| Crystal | Symmetry | Method | Result |
|---|---|---|---|
| A15 V3Si | Pm-3n | r²SCAN | net moment 0.19 μB/atom |
| LiAu2RhO4 | P2/m | r²SCAN | volume 11.9 Å³/atom |
| MgBe5N4 | P21/m | GGA-PBE | energy of formation -0.97 eV/atom |
| BaZnSbF | P4/nmm | GGA-PBE | net moment 0.00 μB/atom |